DFT results

| Formula | Space group | Method | Result |
|---|---|---|---|
| Ti2PdPtZn2In2 | No. 115 | PET-OMat-S (machine-learned potential) | formation energy -0.38 eV/atom |
| Ca6Mg2CuAg3 | No. 107 | r²SCAN | ρ_calc 3.512 g/cm3; mean NN distance 3.203 angstrom; lattice constant a 5.150 angstrom; unit-cell edge length c 24.11 angstrom; mean interatomic distance between silver and its 8 nearest neighbouring atoms 3.169 angstrom; mean interatomic distance between copper and its 8 nearest neighbouring atoms 3.141 angstrom |